First-principles data

Crystal, Symmetry, Functional, Result
orthorhombic Ti3AlB4, Pmmm, DFT (r2SCAN), shear modulus 186 GPa; Young's modulus 427 GPa; Poisson ratio 0.15; density 4.33 g/cm³; hydrostatic bulk modulus 200 GPa; universal anisotropy index 0.25
hexagonal Ti2RhPdGa2, P-6m2, DFT (r2SCAN), reflectance (450 nm) 55 %; reflectance (550 nm) 54 %; reflectance (633 nm) 57 %; reflectance (650 nm) 58 %